Relaxed structures from a DFT study of these cases:
- H2 adsorbed on amorphous HfO2 with 6.7 OH per nm², carrying the product of O-H* + Ru(C6H6)(chd) → O-Ru(C6H6)(chd·H)*
- the reaction Ru(C6H6)(chd·H)* + H2 → RuH(C6H6)* + chd·H2 on amorphous HfO2 with 6.7 OH per nm², carrying the product of O-H* + Ru(C6H6)(chd) → O-Ru(C6H6)(chd·H)*
- the reaction Ru(C6H6)(chd·H)* + H2 → Ru(chd·H)(H2)* + C6H6 (with the co-reactant's H-H bond parted) on amorphous HfO2 with 6.7 OH per nm², carrying the product of O-H* + Ru(C6H6)(chd) → O-Ru(C6H6)(chd·H)*
- the reaction Ru(C6H6)(chd·H)* + H2 → RuH(C6H6)(chd·H)* + H* (with that H on an atom that held the fragment) on amorphous HfO2 with 6.7 OH per nm², carrying the product of O-H* + Ru(C6H6)(chd) → O-Ru(C6H6)(chd·H)*

They can include metastable forms and reference structures, such as a clean host or a free molecule. Learned potentials proposed many of the starting structures, and made any amorphous part.

A slab (C12H28Hf28O63Ru), relaxed in r2SCAN+rVV10 with the first 49 atoms held:
132
Lattice="11.0452 0 0 -0.3012 10.8186 0 0 0 32.5" pbc="T T F"
H 3.936 6.808 6
O 4.147 7.473 6.655
H 0.503 1.544 7.021
H 2.618 3.776 7.005
O 1.034 0.885 7.479
O 1.971 3.436 7.627
H 6.892 8.544 7.691
O 1.544 9.102 7.869
O 9.528 8.735 8.066
Hf 3.057 7.979 8.209
H 4.377 10.627 8.22
O 2.018 6.307 8.3
O 4.565 9.685 8.312
O 6.901 8.257 8.61
Hf -0.088 9.996 8.559
O 10.165 4.413 8.75
Hf 2.333 1.742 8.914
O 4.261 1.958 8.916
Hf 1.026 4.792 8.981
H 6.879 6.044 8.958
O 9.872 0.572 9.287
O 6.962 5.309 9.578
O 7.571 2.533 9.751
Hf 8.725 8.243 9.782
O 1.72 0.124 9.932
Hf 5.617 9.168 10.042
O 1.548 3.061 10.13
Hf 8.717 4.309 10.109
O 3.958 7.954 10.117
Hf 5.618 2.347 10.356
O 9.403 6.454 10.389
O 10.53 9.066 10.431
O 5.564 0.263 10.567
Hf 8.797 1.012 10.78
O 7.66 9.826 10.836
O 0.983 5.385 10.872
O 5.046 4.194 10.951
O 6.887 7.56 10.973
O 9.74 2.813 11.216
Hf 6.206 5.764 11.69
O 1.466 8.172 11.661
Hf 0.733 10.249 11.7
Hf -0.152 6.857 11.828
Hf 0.517 3.438 11.92
O 7.726 4.499 11.956
O 4.279 2.079 12.061
O 6.846 1.814 12.203
Hf 3.387 7.977 12.179
O 5.192 9.052 12.168
O 9.951 0.163 12.269
O 0.976 1.475 12.338
O 4.173 6.111 12.328
Hf 5.142 0.3 12.649
O 10.296 5.035 12.595
O 2.803 10.18 12.55
Hf 7.389 8.695 12.736
Hf 4.024 4.007 12.768
O 9.413 8.087 12.797
O 2.089 3.855 13.154
O 6.736 6.882 13.459
O 6.698 10.459 13.469
Hf 7.48 3.124 13.597
O 5.773 4.235 13.614
O 0.458 9.906 13.729
O 0.407 6.86 13.915
Hf 10.794 1.062 13.995
O -0.069 3.155 14.236
O 3.036 8.107 14.24
O 8.864 1.732 14.277
O 4.447 0.178 14.544
Hf 10.237 5.153 14.581
Hf 2.279 10.099 14.749
O 8.286 4.698 14.814
Hf 10.186 8.593 14.759
O 7.935 8.756 14.836
H 5.779 4.903 14.909
O 3.21 5.15 15.006
Hf 7.907 0.116 15.124
O 1.57 1.223 15.071
O 6.581 1.866 15.112
Hf 1.873 3.326 15.164
O 3.899 2.826 15.328
Hf 7.435 6.709 15.364
Hf 1.966 6.783 15.372
O 9.627 10.514 15.403
O 9.471 6.838 15.618
O 0.754 5.047 15.828
O 5.865 5.348 15.827
O 1 8.601 15.857
Hf 4.968 1.365 16.176
H 8.188 2.768 16.548
O 3.106 10.662 16.686
O 6.276 10.662 16.71
Hf 4.234 4.586 16.824
O 6.721 7.586 17.025
H 6.181 9.731 16.985
O 2.999 6.437 17.142
O 2.342 3.584 17.262
H 7.441 4.946 17.379
H 2.483 10.667 17.418
C 8.28 2.967 17.607
H 1.687 4.202 17.607
H 6.09 7.086 17.567
O 5.163 2.794 17.657
H 3.213 6.871 17.971
H 9.018 1.004 18.141
C 7.875 4.253 18.08
C 8.714 1.983 18.492
O 4.869 5.506 18.52
H 4.331 0.594 18.574
H 5.392 4.944 19.103
Ru 6.663 2.716 19.232
H 3.512 3.253 19.309
C 7.943 4.584 19.434
C 4.422 0.515 19.654
H 7.655 5.572 19.77
H 2.378 1.199 19.857
C 8.65 2.261 19.886
H 3.959 10.273 19.877
C 5.807 0.893 20.116
H 6.531 0.085 20.168
C 3.35 1.366 20.33
C 3.693 2.854 20.304
C 8.295 3.562 20.352
H 8.891 1.486 20.604
C 5.119 3.086 20.756
C 5.939 1.959 21.048
H 3.028 3.401 20.982
H 5.297 3.989 21.337
H 3.265 1.042 21.374
H 8.267 3.759 21.418
H 6.697 1.97 21.824

A slab (C12H30Hf28O63Ru), relaxed in r2SCAN+rVV10 with the first 49 atoms held:
134
Lattice="11.0452 0 0 -0.3012 10.8186 0 0 0 32.5" pbc="T T F"
H 3.936 6.808 6
O 4.147 7.473 6.655
H 0.503 1.544 7.021
H 2.618 3.776 7.005
O 1.034 0.885 7.479
O 1.971 3.436 7.627
H 6.892 8.544 7.691
O 1.544 9.102 7.869
O 9.528 8.735 8.066
Hf 3.057 7.979 8.209
H 4.377 10.627 8.22
O 2.018 6.307 8.3
O 4.565 9.685 8.312
O 6.901 8.257 8.61
Hf -0.088 9.996 8.559
O 10.165 4.413 8.75
Hf 2.333 1.742 8.914
O 4.261 1.958 8.916
Hf 1.026 4.792 8.981
H 6.879 6.044 8.958
O 9.872 0.572 9.287
O 6.962 5.309 9.578
O 7.571 2.533 9.751
Hf 8.725 8.243 9.782
O 1.72 0.124 9.932
Hf 5.617 9.168 10.042
O 1.548 3.061 10.13
Hf 8.717 4.309 10.109
O 3.958 7.954 10.117
Hf 5.618 2.347 10.356
O 9.403 6.454 10.389
O 10.53 9.066 10.431
O 5.564 0.263 10.567
Hf 8.797 1.012 10.78
O 7.66 9.826 10.836
O 0.983 5.385 10.872
O 5.046 4.194 10.951
O 6.887 7.56 10.973
O 9.74 2.813 11.216
Hf 6.206 5.764 11.69
O 1.466 8.172 11.661
Hf 0.733 10.249 11.7
Hf -0.152 6.857 11.828
Hf 0.517 3.438 11.92
O 7.726 4.499 11.956
O 4.279 2.079 12.061
O 6.846 1.814 12.203
Hf 3.387 7.977 12.179
O 5.192 9.052 12.168
O 9.957 0.165 12.265
O 0.981 1.476 12.34
O 4.174 6.112 12.33
Hf 5.14 0.3 12.645
O 10.295 5.035 12.594
O 2.804 10.179 12.55
Hf 7.387 8.693 12.739
Hf 4.025 4.004 12.772
O 9.411 8.089 12.798
O 2.087 3.868 13.155
O 6.736 6.88 13.459
O 6.695 10.459 13.472
Hf 7.484 3.125 13.594
O 5.778 4.235 13.61
O 0.46 9.907 13.73
O 0.405 6.863 13.914
Hf 10.795 1.063 13.994
O -0.067 3.154 14.234
O 3.034 8.113 14.242
O 8.863 1.73 14.268
O 4.437 0.21 14.536
Hf 10.239 5.152 14.58
Hf 2.281 10.105 14.75
O 8.29 4.691 14.819
Hf 10.182 8.595 14.762
O 7.931 8.755 14.841
H 5.79 4.886 14.909
O 3.211 5.17 15.01
Hf 7.907 0.117 15.123
O 1.573 1.222 15.077
O 6.587 1.874 15.125
Hf 1.876 3.328 15.163
O 3.899 2.839 15.3
Hf 7.437 6.696 15.365
Hf 1.958 6.793 15.371
O 9.626 10.518 15.394
O 9.472 6.834 15.615
O 0.754 5.049 15.825
O 5.879 5.332 15.826
O 0.995 8.608 15.86
Hf 4.961 1.38 16.167
H 8.066 2.848 16.586
O 3.152 10.629 16.681
O 6.258 10.663 16.697
Hf 4.226 4.624 16.82
O 6.738 7.556 17.039
H 6.142 9.734 16.968
O 2.968 6.449 17.157
O 2.342 3.594 17.259
H 2.579 10.576 17.45
O 5.104 2.844 17.643
H 1.675 4.213 17.583
H 7.536 5.024 17.612
H 6.108 7.053 17.582
C 8.173 2.946 17.658
H 8.708 8.769 17.95
H 8.724 0.88 18.018
H 3.208 6.903 17.967
H 9.359 9.128 18.039
C 7.876 4.215 18.241
C 8.504 1.848 18.45
O 4.912 5.592 18.479
H 3.773 1.234 18.567
H 5.444 5.046 19.069
Ru 6.511 2.706 19.255
H 3.434 3.741 19.475
C 3.893 0.933 19.607
C 7.963 4.404 19.623
H 3.251 10.714 19.689
C 8.438 1.998 19.864
H 5.894 0.062 20.045
H 1.999 1.874 20.034
C 5.341 0.997 20.051
H 7.759 5.376 20.055
C 3.015 1.862 20.437
C 3.595 3.272 20.444
C 8.224 3.282 20.446
H 8.599 1.139 20.506
C 5.065 3.236 20.816
C 5.684 1.967 21.03
H 3.072 3.896 21.177
H 5.417 4.062 21.43
H 2.965 1.487 21.466
H 8.21 3.388 21.525
H 6.438 1.794 21.791

A slab (C12H30Hf28O63Ru), relaxed in r2SCAN+rVV10 with the first 49 atoms held:
134
Lattice="11.0452 0 0 -0.3012 10.8186 0 0 0 32.5" pbc="T T F"
H 3.936 6.808 6
O 4.147 7.473 6.655
H 0.503 1.544 7.021
H 2.618 3.776 7.005
O 1.034 0.885 7.479
O 1.971 3.436 7.627
H 6.892 8.544 7.691
O 1.544 9.102 7.869
O 9.528 8.735 8.066
Hf 3.057 7.979 8.209
H 4.377 10.627 8.22
O 2.018 6.307 8.3
O 4.565 9.685 8.312
O 6.901 8.257 8.61
Hf -0.088 9.996 8.559
O 10.165 4.413 8.75
Hf 2.333 1.742 8.914
O 4.261 1.958 8.916
Hf 1.026 4.792 8.981
H 6.879 6.044 8.958
O 9.872 0.572 9.287
O 6.962 5.309 9.578
O 7.571 2.533 9.751
Hf 8.725 8.243 9.782
O 1.72 0.124 9.932
Hf 5.617 9.168 10.042
O 1.548 3.061 10.13
Hf 8.717 4.309 10.109
O 3.958 7.954 10.117
Hf 5.618 2.347 10.356
O 9.403 6.454 10.389
O 10.53 9.066 10.431
O 5.564 0.263 10.567
Hf 8.797 1.012 10.78
O 7.66 9.826 10.836
O 0.983 5.385 10.872
O 5.046 4.194 10.951
O 6.887 7.56 10.973
O 9.74 2.813 11.216
Hf 6.206 5.764 11.69
O 1.466 8.172 11.661
Hf 0.733 10.249 11.7
Hf -0.152 6.857 11.828
Hf 0.517 3.438 11.92
O 7.726 4.499 11.956
O 4.279 2.079 12.061
O 6.846 1.814 12.203
Hf 3.387 7.977 12.179
O 5.192 9.052 12.168
O 9.957 0.165 12.264
O 0.982 1.476 12.34
O 4.174 6.112 12.332
Hf 5.14 0.3 12.645
O 10.295 5.036 12.594
O 2.804 10.179 12.55
Hf 7.387 8.693 12.739
Hf 4.026 4.003 12.773
O 9.411 8.089 12.797
O 2.087 3.869 13.155
O 6.736 6.88 13.459
O 6.695 10.459 13.472
Hf 7.484 3.125 13.593
O 5.779 4.236 13.61
O 0.46 9.907 13.73
O 0.404 6.863 13.914
Hf 10.795 1.063 13.994
O -0.067 3.154 14.234
O 3.034 8.114 14.242
O 8.863 1.73 14.268
O 4.437 0.21 14.535
Hf 10.24 5.152 14.58
Hf 2.281 10.105 14.749
O 8.29 4.691 14.819
Hf 10.182 8.596 14.762
O 7.931 8.755 14.841
H 5.791 4.885 14.91
O 3.212 5.171 15.011
Hf 7.907 0.118 15.123
O 1.573 1.222 15.078
O 6.587 1.875 15.127
Hf 1.876 3.327 15.162
O 3.899 2.839 15.294
Hf 7.437 6.696 15.365
Hf 1.957 6.793 15.371
O 9.626 10.518 15.393
O 9.472 6.835 15.615
O 0.755 5.049 15.824
O 5.88 5.331 15.827
O 0.995 8.609 15.86
Hf 4.96 1.381 16.166
H 8.056 2.876 16.582
O 3.151 10.629 16.68
O 6.255 10.661 16.694
Hf 4.225 4.625 16.82
O 6.734 7.558 17.037
H 6.139 9.732 16.965
O 2.966 6.45 17.157
O 2.342 3.594 17.258
H 2.578 10.578 17.448
O 5.101 2.847 17.641
H 1.676 4.213 17.58
H 7.527 5.043 17.634
H 6.104 7.055 17.58
C 8.167 2.964 17.655
H 8.679 8.791 17.939
H 8.723 0.896 17.991
H 3.205 6.904 17.968
H 9.325 9.159 18.024
C 7.868 4.226 18.252
C 8.5 1.858 18.434
O 4.909 5.594 18.48
H 3.763 1.245 18.562
H 5.44 5.047 19.07
Ru 6.507 2.706 19.253
H 3.432 3.747 19.484
C 3.884 0.937 19.6
C 7.957 4.399 19.637
H 3.238 10.718 19.676
C 8.434 1.99 19.849
H 5.883 0.056 20.031
C 5.333 0.993 20.042
H 1.993 1.881 20.036
H 7.754 5.366 20.08
C 3.01 1.864 20.437
C 8.222 3.268 20.447
H 8.597 1.125 20.481
C 3.595 3.272 20.45
C 5.065 3.23 20.817
C 5.681 1.957 21.025
H 3.075 3.894 21.188
H 5.42 4.051 21.437
H 2.961 1.483 21.464
H 8.208 3.362 21.526
H 6.435 1.777 21.783

A slab (C12H28Hf28O63Ru), relaxed in r2SCAN+rVV10 with the first 49 atoms held:
132
Lattice="11.0452 0 0 -0.3012 10.8186 0 0 0 32.5" pbc="T T F"
H 3.936 6.808 6
O 4.146 7.474 6.655
H 0.503 1.544 7.021
H 2.618 3.776 7.006
O 1.034 0.885 7.479
O 1.971 3.436 7.627
H 6.892 8.544 7.691
O 1.544 9.102 7.87
O 9.528 8.735 8.066
Hf 3.057 7.979 8.209
H 4.377 10.627 8.22
O 2.018 6.307 8.3
O 4.565 9.685 8.312
O 6.901 8.256 8.61
Hf -0.088 9.996 8.558
O 10.165 4.413 8.75
Hf 2.333 1.742 8.914
O 4.261 1.958 8.916
Hf 1.026 4.792 8.981
H 6.879 6.044 8.958
O 9.872 0.572 9.287
O 6.962 5.309 9.578
O 7.57 2.533 9.751
Hf 8.725 8.243 9.782
O 1.72 0.124 9.932
Hf 5.617 9.168 10.042
O 1.548 3.061 10.13
Hf 8.717 4.309 10.109
O 3.958 7.954 10.117
Hf 5.618 2.347 10.356
O 9.403 6.454 10.39
O 10.53 9.066 10.431
O 5.564 0.263 10.567
Hf 8.797 1.012 10.78
O 7.66 9.826 10.836
O 0.983 5.385 10.872
O 5.046 4.194 10.951
O 6.887 7.56 10.973
O 9.74 2.813 11.216
Hf 6.206 5.764 11.69
O 1.466 8.172 11.661
Hf 0.732 10.249 11.7
Hf -0.152 6.857 11.828
Hf 0.517 3.438 11.92
O 7.726 4.499 11.956
O 4.279 2.08 12.061
O 6.846 1.814 12.203
Hf 3.387 7.977 12.179
O 5.192 9.052 12.168
O 9.955 0.165 12.267
O 0.981 1.476 12.341
O 4.174 6.113 12.331
Hf 5.141 0.301 12.645
O 10.295 5.036 12.595
O 2.803 10.179 12.55
Hf 7.387 8.693 12.738
Hf 4.027 4.002 12.775
O 9.411 8.091 12.795
O 2.087 3.872 13.154
O 6.737 6.882 13.46
O 6.694 10.459 13.471
Hf 7.485 3.127 13.594
O 5.781 4.24 13.608
O 0.459 9.909 13.73
O 0.403 6.865 13.913
Hf 10.795 1.062 13.995
O -0.067 3.154 14.233
O 3.033 8.114 14.242
O 8.863 1.729 14.269
O 4.437 0.208 14.536
Hf 10.238 5.153 14.58
O 8.291 4.691 14.823
Hf 10.182 8.596 14.758
O 7.934 8.758 14.836
Hf 2.281 10.104 14.75
H 5.794 4.889 14.908
O 3.211 5.175 15.011
Hf 7.907 0.117 15.121
O 1.573 1.223 15.078
O 6.585 1.877 15.122
Hf 1.875 3.328 15.159
O 3.899 2.842 15.28
Hf 7.436 6.703 15.368
Hf 1.955 6.795 15.37
O 9.625 10.516 15.402
O 9.473 6.838 15.617
O 0.753 5.049 15.824
O 5.88 5.335 15.825
O 0.995 8.61 15.858
Hf 4.957 1.385 16.16
H 8.078 2.776 16.614
O 3.153 10.634 16.682
O 6.26 10.669 16.696
Hf 4.224 4.633 16.817
O 6.73 7.57 17.03
H 6.147 9.74 16.971
O 2.959 6.45 17.159
O 2.343 3.593 17.253
H 2.578 10.59 17.45
O 5.091 2.852 17.636
H 1.675 4.211 17.575
H 7.555 4.974 17.586
H 6.104 7.065 17.576
C 8.166 2.892 17.686
H 3.205 6.909 17.965
H 8.685 0.829 18.095
C 7.875 4.176 18.24
C 8.471 1.808 18.506
O 4.916 5.608 18.47
H 3.711 1.296 18.558
H 5.45 5.064 19.06
Ru 6.476 2.705 19.265
H 3.41 3.81 19.475
C 3.817 0.988 19.598
C 7.941 4.394 19.618
H 3.153 10.776 19.675
C 8.385 1.987 19.914
H 1.94 1.965 20.015
H 7.743 5.378 20.025
H 5.795 0.073 20.054
C 5.263 1.02 20.054
C 2.952 1.932 20.425
C 3.56 3.33 20.441
C 8.171 3.284 20.468
H 8.527 1.141 20.577
C 5.027 3.265 20.814
C 5.62 1.984 21.034
H 3.048 3.96 21.177
H 5.394 4.085 21.429
H 2.888 1.555 21.453
H 8.138 3.412 21.544
H 6.365 1.796 21.799

A slab (C6H24Hf28O63Ru), relaxed in r2SCAN+rVV10 with the first 49 atoms held:
122
Lattice="11.0452 0 0 -0.3012 10.8186 0 0 0 32.5" pbc="T T F"
H 3.936 6.808 6
O 4.146 7.474 6.655
H 0.503 1.544 7.021
H 2.618 3.776 7.006
O 1.034 0.885 7.479
O 1.971 3.436 7.627
H 6.892 8.544 7.691
O 1.544 9.102 7.87
O 9.528 8.735 8.066
Hf 3.057 7.979 8.209
H 4.377 10.627 8.22
O 2.018 6.307 8.3
O 4.565 9.685 8.312
O 6.901 8.256 8.61
Hf -0.088 9.996 8.558
O 10.165 4.413 8.75
Hf 2.333 1.742 8.914
O 4.261 1.958 8.916
Hf 1.026 4.792 8.981
H 6.879 6.044 8.958
O 9.872 0.572 9.287
O 6.962 5.309 9.578
O 7.57 2.533 9.751
Hf 8.725 8.243 9.782
O 1.72 0.124 9.932
Hf 5.617 9.168 10.042
O 1.548 3.061 10.13
Hf 8.717 4.309 10.109
O 3.958 7.954 10.117
Hf 5.618 2.347 10.356
O 9.403 6.454 10.39
O 10.53 9.066 10.431
O 5.564 0.263 10.567
Hf 8.797 1.012 10.78
O 7.66 9.826 10.836
O 0.983 5.385 10.872
O 5.046 4.194 10.951
O 6.887 7.56 10.973
O 9.74 2.813 11.216
Hf 6.206 5.764 11.69
O 1.466 8.172 11.661
Hf 0.732 10.249 11.7
Hf -0.152 6.857 11.828
Hf 0.517 3.438 11.92
O 7.726 4.499 11.956
O 4.279 2.08 12.061
O 6.846 1.814 12.203
Hf 3.387 7.977 12.179
O 5.192 9.052 12.168
O 9.958 0.158 12.263
O 0.983 1.477 12.342
O 4.178 6.114 12.337
O 2.794 10.173 12.545
Hf 5.152 0.302 12.64
O 10.298 5.041 12.599
Hf 7.392 8.705 12.737
Hf 4.036 3.993 12.794
O 9.416 8.09 12.792
O 2.086 3.889 13.145
O 6.749 6.891 13.467
O 6.693 10.46 13.486
Hf 7.482 3.131 13.611
O 5.788 4.278 13.63
O 0.457 9.901 13.733
O 0.401 6.869 13.922
Hf 10.786 1.057 13.987
O -0.073 3.154 14.218
O 3.026 8.109 14.243
O 8.866 1.73 14.252
O 4.422 0.163 14.521
Hf 10.228 5.156 14.583
O 8.283 4.712 14.802
Hf 10.169 8.599 14.754
O 7.96 8.771 14.825
Hf 2.267 10.09 14.756
H 5.814 4.916 14.944
O 3.211 5.191 15
Hf 7.916 0.139 15.135
O 1.565 1.219 15.074
O 6.576 1.875 15.09
Hf 1.853 3.302 15.128
O 3.893 2.855 15.191
Hf 7.429 6.717 15.361
Hf 1.943 6.798 15.365
O 9.635 10.523 15.397
O 9.464 6.845 15.627
O 0.755 5.049 15.82
O 5.883 5.355 15.877
O 1.005 8.601 15.874
Hf 4.955 1.339 16.116
Hf 4.194 4.562 16.727
O 3.128 10.674 16.705
O 6.239 10.684 16.682
O 6.586 7.76 16.883
H 6.15 9.738 16.924
O 2.318 3.566 17.224
O 3.056 6.441 17.155
H 5.899 7.291 17.363
O 4.98 2.788 17.519
H 1.635 4.18 17.52
H 2.531 10.721 17.457
H 2.954 6.846 18.018
O 4.853 5.01 18.683
H 2.951 1.556 18.961
H 4.984 5.788 19.224
H 6.603 2.332 19.401
Ru 5.27 3.097 19.54
H 2.876 0.071 19.902
H 5.27 0.318 19.931
C 3.189 1.122 19.943
C 4.684 1.186 20.219
H 2.76 3.877 20.322
H 6.391 3.79 20.359
H 1.341 1.928 20.728
C 2.395 1.87 21.01
C 2.97 3.269 21.217
C 5.163 1.983 21.301
C 4.463 3.212 21.491
H 6.088 1.761 21.818
H 2.455 1.321 21.954
H 2.465 3.78 22.042
H 4.853 3.909 22.226

A slab (C12H30Hf28O63Ru), relaxed in r2SCAN+rVV10 with the first 49 atoms held:
134
Lattice="11.0452 0 0 -0.3012 10.8186 0 0 0 32.5" pbc="T T F"
H 3.936 6.808 6
O 4.147 7.473 6.655
H 0.503 1.544 7.021
H 2.618 3.776 7.005
O 1.034 0.885 7.479
O 1.971 3.436 7.627
H 6.892 8.544 7.691
O 1.544 9.102 7.869
O 9.528 8.735 8.066
Hf 3.057 7.979 8.209
H 4.377 10.627 8.22
O 2.018 6.307 8.3
O 4.565 9.685 8.312
O 6.901 8.257 8.61
Hf -0.088 9.996 8.559
O 10.165 4.413 8.75
Hf 2.333 1.742 8.914
O 4.261 1.958 8.916
Hf 1.026 4.792 8.981
H 6.879 6.044 8.958
O 9.872 0.572 9.287
O 6.962 5.309 9.578
O 7.571 2.533 9.751
Hf 8.725 8.243 9.782
O 1.72 0.124 9.932
Hf 5.617 9.168 10.042
O 1.548 3.061 10.13
Hf 8.717 4.309 10.109
O 3.958 7.954 10.117
Hf 5.618 2.347 10.356
O 9.403 6.454 10.389
O 10.53 9.066 10.431
O 5.564 0.263 10.567
Hf 8.797 1.012 10.78
O 7.66 9.826 10.836
O 0.983 5.385 10.872
O 5.046 4.194 10.951
O 6.887 7.56 10.973
O 9.74 2.813 11.216
Hf 6.206 5.764 11.69
O 1.466 8.172 11.661
Hf 0.733 10.249 11.7
Hf -0.152 6.857 11.828
Hf 0.517 3.438 11.92
O 7.726 4.499 11.956
O 4.279 2.079 12.061
O 6.846 1.814 12.203
Hf 3.387 7.977 12.179
O 5.192 9.052 12.168
O 9.95 0.163 12.27
O 0.975 1.474 12.338
O 4.173 6.112 12.329
O 2.802 10.18 12.55
Hf 5.141 0.3 12.649
O 10.296 5.035 12.595
Hf 7.389 8.695 12.736
Hf 4.024 4.008 12.768
O 9.412 8.087 12.796
O 2.089 3.854 13.154
O 6.734 6.882 13.459
O 6.698 10.459 13.47
Hf 7.479 3.123 13.598
O 5.772 4.233 13.618
O 0.458 9.906 13.729
O 0.406 6.86 13.914
Hf 10.793 1.062 13.995
O -0.068 3.155 14.236
O 3.036 8.107 14.239
O 8.863 1.732 14.277
O 4.445 0.18 14.543
Hf 10.237 5.153 14.58
Hf 2.279 10.1 14.748
O 8.285 4.697 14.814
Hf 10.186 8.592 14.758
O 7.936 8.756 14.835
H 5.78 4.897 14.918
O 3.212 5.147 15.007
Hf 7.908 0.115 15.125
O 1.569 1.221 15.071
O 6.581 1.865 15.116
Hf 1.873 3.326 15.165
O 3.897 2.824 15.338
Hf 7.434 6.707 15.363
Hf 1.968 6.783 15.37
O 9.627 10.513 15.403
O 9.47 6.836 15.617
O 0.756 5.049 15.824
O 5.867 5.342 15.836
O 1 8.599 15.856
Hf 4.968 1.36 16.18
H 8.15 2.804 16.554
O 3.106 10.656 16.684
O 6.274 10.655 16.708
Hf 4.23 4.579 16.827
O 6.713 7.597 17.014
H 6.182 9.723 16.982
O 3.004 6.437 17.139
O 2.337 3.585 17.264
H 7.419 4.974 17.432
H 2.486 10.653 17.419
C 8.256 2.987 17.615
H 1.681 4.204 17.608
H 6.085 7.101 17.559
O 5.156 2.785 17.663
H 3.199 6.87 17.973
H 8.998 1.013 18.106
C 7.856 4.264 18.115
C 8.697 1.985 18.478
O 4.856 5.488 18.535
H 4.324 0.577 18.569
H 5.373 4.916 19.115
Ru 6.652 2.704 19.241
H 3.501 3.232 19.316
C 7.932 4.567 19.475
C 4.415 0.493 19.649
H 7.645 5.547 19.835
H 2.37 1.173 19.852
C 8.642 2.237 19.878
H 3.954 10.25 19.866
H 5.4 7.445 20.026
C 5.798 0.872 20.113
H 6.524 0.065 20.159
C 3.34 1.339 20.328
C 3.681 2.828 20.31
C 8.291 3.529 20.371
H 5.642 8.001 20.461
H 8.887 1.448 20.579
C 5.106 3.06 20.766
H 3.014 3.37 20.99
C 5.928 1.932 21.052
H 3.254 1.009 21.369
H 8.271 3.706 21.44
H 5.281 3.959 21.354
H 6.685 1.939 21.829

A slab (C12H30Hf28O63Ru), relaxed in r2SCAN+rVV10 with the first 49 atoms held:
134
Lattice="11.0452 0 0 -0.3012 10.8186 0 0 0 32.5" pbc="T T F"
H 3.936 6.808 6
O 4.147 7.473 6.655
H 0.503 1.544 7.021
H 2.618 3.776 7.005
O 1.034 0.885 7.479
O 1.971 3.436 7.627
H 6.892 8.544 7.691
O 1.544 9.102 7.869
O 9.528 8.735 8.066
Hf 3.057 7.979 8.209
H 4.377 10.627 8.22
O 2.018 6.307 8.3
O 4.565 9.685 8.312
O 6.901 8.257 8.61
Hf -0.088 9.996 8.559
O 10.165 4.413 8.75
Hf 2.333 1.742 8.914
O 4.261 1.958 8.916
Hf 1.026 4.792 8.981
H 6.879 6.044 8.958
O 9.872 0.572 9.287
O 6.962 5.309 9.578
O 7.571 2.533 9.751
Hf 8.725 8.243 9.782
O 1.72 0.124 9.932
Hf 5.617 9.168 10.042
O 1.548 3.061 10.13
Hf 8.717 4.309 10.109
O 3.958 7.954 10.117
Hf 5.618 2.347 10.356
O 9.403 6.454 10.389
O 10.53 9.066 10.431
O 5.564 0.263 10.567
Hf 8.797 1.012 10.78
O 7.66 9.826 10.836
O 0.983 5.385 10.872
O 5.046 4.194 10.951
O 6.887 7.56 10.973
O 9.74 2.813 11.216
Hf 6.206 5.764 11.69
O 1.466 8.172 11.661
Hf 0.733 10.249 11.7
Hf -0.152 6.857 11.828
Hf 0.517 3.438 11.92
O 7.726 4.499 11.956
O 4.279 2.079 12.061
O 6.846 1.814 12.203
Hf 3.387 7.977 12.179
O 5.192 9.052 12.168
O 9.955 0.164 12.267
O 0.98 1.476 12.341
O 4.174 6.112 12.33
Hf 5.14 0.3 12.645
O 10.295 5.035 12.595
O 2.804 10.179 12.55
Hf 7.387 8.694 12.738
Hf 4.026 4.003 12.773
O 9.412 8.089 12.795
O 2.087 3.869 13.155
O 6.736 6.881 13.459
O 6.693 10.459 13.472
Hf 7.484 3.126 13.594
O 5.779 4.237 13.609
O 0.46 9.909 13.731
O 0.404 6.864 13.913
Hf 10.795 1.062 13.996
O -0.068 3.153 14.235
O 3.034 8.114 14.241
O 8.864 1.729 14.27
O 4.437 0.21 14.536
Hf 10.238 5.152 14.581
O 8.29 4.691 14.821
Hf 10.182 8.595 14.758
O 7.934 8.757 14.835
Hf 2.281 10.105 14.751
H 5.793 4.888 14.909
O 3.212 5.172 15.01
Hf 7.907 0.117 15.121
O 1.574 1.222 15.078
O 6.586 1.876 15.124
Hf 1.875 3.327 15.162
O 3.899 2.841 15.293
Hf 7.436 6.702 15.367
Hf 1.956 6.794 15.37
O 9.625 10.515 15.402
O 9.473 6.837 15.617
O 0.754 5.049 15.824
O 5.88 5.334 15.826
O 0.997 8.609 15.859
Hf 4.961 1.381 16.166
H 8.083 2.828 16.597
O 3.153 10.632 16.682
O 6.262 10.667 16.699
Hf 4.224 4.627 16.816
O 6.728 7.573 17.027
H 6.152 9.738 16.974
O 2.965 6.449 17.157
O 2.342 3.594 17.256
H 2.581 10.582 17.452
O 5.101 2.849 17.639
H 1.675 4.213 17.579
H 7.547 5.013 17.6
H 6.102 7.068 17.574
C 8.177 2.935 17.67
H 3.197 6.91 17.965
H 8.723 0.873 18.051
C 7.877 4.209 18.24
C 8.498 1.843 18.474
O 4.916 5.595 18.476
H 3.751 1.264 18.566
H 5.454 5.039 19.053
Ru 6.499 2.713 19.258
H 3.423 3.776 19.474
C 3.864 0.962 19.607
C 7.95 4.41 19.622
H 3.213 10.746 19.688
C 8.421 2.005 19.886
H 1.976 1.918 20.028
H 7.743 5.386 20.043
H 5.855 0.073 20.057
C 5.31 1.014 20.057
C 2.99 1.899 20.434
C 3.581 3.304 20.442
H 8.576 1.152 20.537
C 8.201 3.293 20.457
H 4.808 6.923 20.553
C 5.05 3.257 20.814
C 5.659 1.984 21.033
H 3.064 3.932 21.176
H 4.836 7.262 21.217
H 5.408 4.084 21.424
H 2.935 1.524 21.463
H 8.175 3.408 21.534
H 6.41 1.808 21.795
